Computed values

At the optB88-vdW//rev-vdW-DF2 level, the Langmuir–Hinshelwood reaction O* + H2O* → 2 OH* on Ru(10-15) (remark: not checked against measurements) shows a reaction energy with each species adsorbed separately of -0.46 eV.